ωB97X-D3(BJ) predicts that the transition state of the gas-phase protolysis Ti(CH3O)Br3 + CH3OH → Ti(CH3O)2Br2 + HBr (singlet path) has a bond-breaking Ti···Br distance of 3.09 angstrom, a Mayer bond order of the breaking Ti–Br bond of 0.32, a bond-breaking H···O distance of 1.30 angstrom, a Mayer bond order of the breaking H–O bond of 0.29, a bond-forming Ti···O distance of 1.87 angstrom and a Mayer bond order of the incipient Ti···O bond of 0.71.
CCSD(T)//ωB97X-D3(BJ) gives the gas-phase dissociative electron attachment e⁻ + ZrH(vinyl)3 → ZrH(vinyl)2 + C2H3⁻ (remark: not checked against measurements) a thermochemical reaction threshold ΔE(0 K) of 2.83 eV.
PBEsol on r2SCAN geometries gives Ge diffusing by the vacancy mechanism in AlTi2C (space group P63/mmc) (replacing aluminum, with an aluminum-site vacancy as its partner) (remark: not checked against measurements) an impurity–vacancy binding energy (positive if attractive) of 0.13 eV.
DFT-r2SCAN predicts that Pd2Si (space group P-62m) (Fe2P-type structure) has a lattice parameter a of 6.476 angstrom and a unit-cell edge length c of 3.498 angstrom. As measured, it has a = 6.49, c = 3.45 Å (C22 type).